First-principles data

gas-phase reaction BCl2(OH) → BCl(OH) + Cl by a collision-limit estimate on r²SCAN-D4//PBE0-D3(BJ) (remark: not checked against measurements) → upper-limit estimate of log10(k∞ / s⁻¹) at T = 200 °C -36.9, upper-limit estimate of log10(k∞ / s⁻¹) at T = 300 °C -27.5, upper-limit estimate of log10(k∞ / s⁻¹) at T = 400 °C -20.9
wurtzite AlN, H_i, μ_tot(q = +1) = 0 μB, μ_tot(q = 0) = 1 μB, q = +1 in a metastable atomic configuration by DD-r²SCAN + one-dimensional multiphonon theory with HSE06 coupling (remark: one charge is never the lowest (negative U); one vibration describes it poorly; from an extrapolated curve; other routes probably dominate; such values missed their lab check badly, and real capture can be far faster) → electron-capture cross section of the +1 charge state at room temperature, direct multiphonon process 1.2e-13 cm²
amorphous SiOₓ with x = 1.75 (modelled as Si40O70), reaction Si-O + HF → Si-F + H-O of one molecule with one Si-O bond, at one 1.63 Å bond picked as typical, with the attacked Si bonded to 3 O and 1 Si, and the leaving O to 2 Si at an angle of 147° to the bond by r²SCAN on r²SCAN+rVV10 geometries (remark: not checked against measurements; the glass is a bond-switching model) → ΔE(free molecule + empty glass → pre-reaction complex) -0.26 eV
gaseous HfCl3(Me-amd)⁺, doublet, cation of: trichloro(N,N'-dimethylacetamidinato)hafnium by ωB97X-D3(BJ) → maximum Hirshfeld Nα − Nβ on one Cl atom 0.01, Hirshfeld spin population on the N,N'-dimethylacetamidinato ligand 0.97
amorphous InGaZnO_x (In/Ga/Zn molar ratio 3/1/1), O atom (bonded to 2 In, 1 Ga and 1 Zn at 1.91 to 2.24 Å) (the lower in coupling of 2 such), melt-quench model no. 1, without defects by LAK on r²SCAN geometries (remark: such values missed their lab check; a learned potential made the glass; the sign means little, as η is near 1) → C_Q(¹⁷O) -1.84 MHz
hydrogen adatom on the (0001) face of ruthenium with a pre-existing C5H5 adlayer of 2.5 rings per nm², slab cell with a surface area of 1.59 nm² by rev-vdW-DF2 → total net Bader charge summed over the adsorbate atoms -0.28 e, ΔΦ (after minus before adsorption) -0.02 eV, ω_max of the adsorbate (harmonic) 1103 cm⁻¹
hydroxylated (101) face of α-cristobalite (SiO2) bearing 4.9 Q³ silanols per nm², etch step (*O)Si(OH)3 + HF(g) → *OH + SiF(OH)3(g) (HF breaking the last Si-O back bond; once the site has reacted with 2 H2O), A_cell = 1.63 nm² by r²SCAN+rVV10 (remark: charges from the smooth valence density) → atoms-in-molecules charge on the reacting oxygen atom in the transition structure -1.57 e, atoms-in-molecules charge on the reacting silicon atom in the transition structure 3.22 e, atoms-in-molecules charge on the reacting fluorine atom in the transition structure -0.79 e, atoms-in-molecules charge on the reacting hydrogen atom in the transition structure 0.70 e
oxygen vacancy (V_O) in amorphous indium gallium zinc oxide with In:Ga:Zn = 2:1:2, simulation cell of 161 atoms, sample ID 5, Fermi level at the conduction band bottom, energies vs. ½O2 by DD-PBE0 (remark: a learned potential made the glass; not checked against measurements; corrected for the glass's own relaxation) → E_f at the most stable site (q = +2) 2.45 eV